Calculated properties

[r²SCAN] YIrGa5 (P4/mmm): ΔEf = -0.6 eV atom⁻¹
[AM05] Ba2AuCu (Fm-3m, cubic): computed energy gap = 0.0 eV
[MS-B86bl] TiNiCuAl (F-43m, cubic): electronic density of states near the Fermi level (within about 0.2 eV) = 0.505 states/eV per atom, average Fermi velocity = 3.380 10⁵ m/s
[PBEsol] Zr3Rh (Pm-3n): volume per atom = 19 A^3/atom
[r²SCAN] Nb2AuC (R-3m): unit cell dimension a = 3.166 Å, unit-cell parameter c = 20.78 Å, density = 10.90 g cm⁻³, average nearest-neighbor distance ⟨dNN⟩ = 2.363 Å
[r²SCAN-L] CaHg2Cd2S5 (Imm2, orthorhombic): ΔEf = -0.8 eV atom⁻¹
[r²SCAN] RbKS5 (Cm): volume per atom = 31 A^3/atom
[PBEsol] BaZn2O3 (Immm): volume per atom = 13 A^3/atom
[PBEsol] ZnCdBr4 (P2221): ΔEf = -1.0 eV atom⁻¹
[PET-MAD-S 1.6 (machine-learned potential)] MoPt2-type VPt2 (Immm, orthorhombic), (001) in-plane biaxial strain of -1%: lowest optical-branch frequency at the BZ center (negative for an imaginary mode) = 100.8 1/cm
[PBEsol] zincblende BeS (F-43m, cubic), (111) in-plane biaxial strain of -2%: E_strain = 9.074 meV/atom, average in-plane stress (σxx + σyy)/2 (tensile > 0) = -5.029 GPa
[AM05] Ag2TeF6 (P-31m, trigonal): lowest optical-branch frequency at the BZ center (negative for an imaginary mode) = -87.57 1/cm
[HISS] TiNbMo4 (P-3m1, trigonal): bulk modulus B = 244 GPa
[SCAN] Ti3CoIr2Al6 (Cmmm), at 20 GPa: electronic density of states near the Fermi level (within about 0.4 eV) = 0.538 states/eV per atom
[vdW-DF3-opt1] ordered Ga2Se0.5Te2.5 (R-3m, rhombohedral) (remark: doubtful: it relaxed to a cell whose proportions differ from the given one's by over 8%): ΔEf = -0.2 eV atom⁻¹
[LDA (VWN)] ordered MgS0.25Se0.75 (Pm-3m, cubic), at 6 gigapascals: computed smallest direct gap = 1.904 eV